Relaxed structures from a DFT study of CH3 adsorbed on Al/Co-terminated CoAl(110) precovered with 4.4 AlCl per nm²

They can include metastable forms and reference structures, such as a clean host or a free molecule. Learned potentials proposed many of the starting structures, and made any amorphous part.

A slab (Al36CCl4Co32H3), relaxed in rev-vdW-DF2 with the first 32 atoms held:
76
Lattice="9.8332 0 0 -3.2777 9.2708 0 0 0 22.5" pbc="T T F"
Al 0 0 6
Co 2.458 0 6
Al 4.917 0 6
Co 7.375 0 6
Co -0.819 2.318 6
Al 1.639 2.318 6
Co 4.097 2.318 6
Al 6.555 2.318 6
Al -1.639 4.635 6
Co 0.819 4.635 6
Al 3.278 4.635 6
Co 5.736 4.635 6
Co -2.458 6.953 6
Al 0 6.953 6
Co 2.458 6.953 6
Al 4.917 6.953 6
Co 0.819 1.159 8.007
Al 3.278 1.159 8.007
Co 5.736 1.159 8.007
Al 8.194 1.159 8.007
Al 0 3.477 8.007
Co 2.458 3.477 8.007
Al 4.917 3.477 8.007
Co 7.375 3.477 8.007
Co -0.819 5.794 8.007
Al 1.639 5.794 8.007
Co 4.097 5.794 8.007
Al 6.555 5.794 8.007
Al -1.639 8.112 8.007
Co 0.819 8.112 8.007
Al 3.278 8.112 8.007
Co 5.736 8.112 8.007
Al 4.903 0.01 9.997
Co -0.81 2.313 10.004
Al 1.64 2.317 10.001
Co 4.096 2.327 10.005
Al 6.565 2.333 10.035
Al -1.625 4.625 10.003
Co 0.827 4.628 10.003
Al 3.286 4.649 10.011
Co 5.725 4.637 10.014
Al -0.012 6.939 10.035
Co 2.466 6.95 10.011
Al 4.914 6.955 10.033
Co 7.369 6.963 10.014
Co -0.829 9.269 10.005
Co 4.103 9.265 10.011
Al 6.545 9.258 10.011
Co 0.772 1.122 11.939
Co 2.478 3.534 11.939
Co 5.689 1.121 11.97
Al 8.112 1.212 12.045
Co 7.428 3.574 12.019
Co -0.894 5.711 12.018
Al 6.54 5.805 11.974
Al 1.56 5.854 12.044
Al 3.281 8.11 12.015
Co 0.84 8.169 11.97
Al 3.192 1.219 12.093
Al 0.079 3.421 12.134
Al 4.973 3.42 12.092
Co 4.086 5.777 12.138
Al -1.567 8.077 12.091
Co 5.749 8.128 12.138
C -1.185 4.315 13.668
Al 0.088 0.244 13.911
Al 3.073 4.473 13.91
Al 1.645 9.266 13.872
H 7.658 3.92 14.019
H -1.149 5.377 14.025
Al 5.007 6.889 13.978
H -0.428 3.779 14.279
Cl 2.569 4.343 15.948
Cl 0.064 0.75 15.952
Cl 5.584 6.476 15.964
Cl 1.887 9.095 15.956

A slab (Al36CCl4Co32H3), relaxed in rev-vdW-DF2 with the first 32 atoms held:
76
Lattice="9.8332 0 0 -3.2777 9.2708 0 0 0 22.5" pbc="T T F"
Al 0 0 6
Co 2.458 0 6
Al 4.917 0 6
Co 7.375 0 6
Co -0.819 2.318 6
Al 1.639 2.318 6
Co 4.097 2.318 6
Al 6.555 2.318 6
Al -1.639 4.635 6
Co 0.819 4.635 6
Al 3.278 4.635 6
Co 5.736 4.635 6
Co -2.458 6.953 6
Al 0 6.953 6
Co 2.458 6.953 6
Al 4.917 6.953 6
Co 0.819 1.159 8.007
Al 3.278 1.159 8.007
Co 5.736 1.159 8.007
Al 8.194 1.159 8.007
Al 0 3.477 8.007
Co 2.458 3.477 8.007
Al 4.917 3.477 8.007
Co 7.375 3.477 8.007
Co -0.819 5.794 8.007
Al 1.639 5.794 8.007
Co 4.097 5.794 8.007
Al 6.555 5.794 8.007
Al -1.639 8.112 8.007
Co 0.819 8.112 8.007
Al 3.278 8.112 8.007
Co 5.736 8.112 8.007
Co 7.367 0.008 10.004
Al 9.819 0.01 10.003
Al 1.63 2.302 10.035
Co 4.098 2.308 10.006
Al 6.554 2.319 10.001
Co 9.004 2.322 10.004
Al -1.629 4.648 10.011
Co 0.814 4.641 10.01
Al 3.292 4.625 9.997
Co 5.745 4.638 10.006
Co -2.453 6.943 10.014
Al 0.003 6.951 10.032
Co 2.451 6.957 10.01
Al 4.929 6.967 10.035
Co -0.808 9.269 10.014
Al 1.63 9.258 10.011
Co 5.717 1.102 11.94
Co 7.422 3.514 11.94
Co 0.767 1.062 12.019
Al 0.082 3.423 12.045
Co 2.505 3.515 11.97
Co 4.077 5.738 11.97
Al 1.635 5.797 12.011
Al -1.623 8.101 11.974
Al 3.356 8.052 12.044
Co 5.81 8.195 12.019
Al 3.222 1.215 12.092
Al 8.115 1.215 12.135
Al 5.001 3.417 12.097
Co -0.832 5.779 12.138
Al 6.484 5.829 12.091
Co 0.83 8.129 12.138
C 9.38 0.321 13.668
Al 5.121 0.16 13.911
Al 8.11 4.391 13.911
Al 3.261 4.647 13.872
H 0.537 0.715 14.02
Al -0.09 7.017 13.979
H 6.065 8.53 14.025
H 8.623 0.858 14.279
Cl 5.627 0.284 15.949
Cl 2.952 4.865 15.944
Cl 8.149 3.881 15.951
Cl -0.69 7.444 15.956

A slab (Al36CCl4Co32H3), relaxed in rev-vdW-DF2 with the first 32 atoms held:
76
Lattice="9.8332 0 0 -3.2777 9.2708 0 0 0 22.5" pbc="T T F"
Al 0 0 6
Co 2.458 0 6
Al 4.917 0 6
Co 7.375 0 6
Co -0.819 2.318 6
Al 1.639 2.318 6
Co 4.097 2.318 6
Al 6.555 2.318 6
Al -1.639 4.635 6
Co 0.819 4.635 6
Al 3.278 4.635 6
Co 5.736 4.635 6
Co -2.458 6.953 6
Al 0 6.953 6
Co 2.458 6.953 6
Al 4.917 6.953 6
Co 0.819 1.159 8.007
Al 3.278 1.159 8.007
Co 5.736 1.159 8.007
Al 8.194 1.159 8.007
Al 0 3.477 8.007
Co 2.458 3.477 8.007
Al 4.917 3.477 8.007
Co 7.375 3.477 8.007
Co -0.819 5.794 8.007
Al 1.639 5.794 8.007
Co 4.097 5.794 8.007
Al 6.555 5.794 8.007
Al -1.639 8.112 8.007
Co 0.819 8.112 8.007
Al 3.278 8.112 8.007
Co 5.736 8.112 8.007
Al 4.909 0.012 10.001
Al 1.656 2.318 10.031
Co 4.095 2.319 10.013
Al 6.541 2.321 10.001
Co 9.009 2.318 9.992
Al -1.626 4.636 10.023
Co 0.829 4.629 10.036
Al 3.283 4.619 10.031
Co 5.736 4.646 9.994
Al 0.004 6.941 10.023
Co -2.457 6.952 10.019
Co 2.456 6.958 9.992
Al 4.913 6.974 10.007
Co -0.829 9.268 9.994
Co 4.105 9.265 10.012
Al 6.535 9.267 10.007
Co 0.774 1.115 11.936
Co 5.69 1.192 11.922
Co 4.123 5.852 11.936
Co 7.358 3.503 11.96
Al 6.551 5.798 12.01
Al -1.644 8.115 12.01
Co 0.788 8.119 11.959
Al 8.118 1.227 12.075
Al 0.032 3.406 12.055
Co 2.478 3.462 12.061
Co -0.792 5.775 12.145
Al 1.716 5.787 12.056
Co 5.698 8.138 12.128
Al 3.188 8.161 12.075
Al 3.243 1.152 12.167
Al 4.912 3.512 12.166
Al 0.079 0.169 13.899
Al 8.099 4.444 13.914
Al 4.784 6.821 13.899
Al 0.149 7.108 13.914
C 3.17 2.97 13.957
H 3.114 1.937 14.359
H 4.125 3.366 14.359
H 2.37 3.535 14.465
Cl 0.322 0.394 15.972
Cl 8.03 4.183 15.995
Cl 4.655 6.515 15.972
Cl 0.368 7.266 15.994

A slab (Al36CCl4Co32H3), relaxed in rev-vdW-DF2 with the first 32 atoms held:
76
Lattice="9.8332 0 0 -3.2777 9.2708 0 0 0 22.5" pbc="T T F"
Al 0 0 6
Co 2.458 0 6
Al 4.917 0 6
Co 7.375 0 6
Co -0.819 2.318 6
Al 1.639 2.318 6
Co 4.097 2.318 6
Al 6.555 2.318 6
Al -1.639 4.635 6
Co 0.819 4.635 6
Al 3.278 4.635 6
Co 5.736 4.635 6
Co -2.458 6.953 6
Al 0 6.953 6
Co 2.458 6.953 6
Al 4.917 6.953 6
Co 0.819 1.159 8.007
Al 3.278 1.159 8.007
Co 5.736 1.159 8.007
Al 8.194 1.159 8.007
Al 0 3.477 8.007
Co 2.458 3.477 8.007
Al 4.917 3.477 8.007
Co 7.375 3.477 8.007
Co -0.819 5.794 8.007
Al 1.639 5.794 8.007
Co 4.097 5.794 8.007
Al 6.555 5.794 8.007
Al -1.639 8.112 8.007
Co 0.819 8.112 8.007
Al 3.278 8.112 8.007
Co 5.736 8.112 8.007
Co 2.458 0.008 10.001
Al 9.829 0.003 9.995
Co -0.816 2.324 9.998
Al 1.647 2.335 10.009
Co 4.084 2.328 10.015
Al 6.564 2.312 9.995
Co 0.838 4.632 10.024
Al 3.275 4.637 10.039
Co 5.722 4.645 10.015
Al -1.63 4.652 10.034
Co 2.468 6.937 10.024
Al 4.903 6.94 10.008
Al -0.01 6.96 10.002
Co 7.367 6.95 10.002
Al 1.626 9.257 10.034
Co 4.092 9.265 9.998
Co 0.849 1.212 11.932
Co 5.695 8.067 11.932
Co 5.775 1.2 11.968
Co 7.349 3.425 11.968
Al 4.912 3.479 12.005
Al 1.62 5.808 12.05
Co -0.807 5.92 12.013
Co 0.704 8.057 12.014
Al 3.344 1.119 12.072
Al 8.269 1.106 12.084
Al -0.086 3.526 12.063
Co 2.426 3.473 12.139
Al 6.614 5.745 12.073
Co 4.09 5.826 12.139
Al -1.752 8.192 12.08
Al 3.202 8.176 12.063
C 0.382 6.683 13.651
Al 1.482 2.118 13.913
Al 6.56 2.315 13.873
Al 5.051 7.169 13.913
Al 3.29 4.627 13.974
H -0.616 6.29 13.989
H 0.412 7.751 13.998
H 1.121 6.159 14.291
Cl 1.259 1.681 15.954
Cl 6.421 2.41 15.968
Cl 5.377 7.534 15.955
Cl 3.057 4.79 16.06
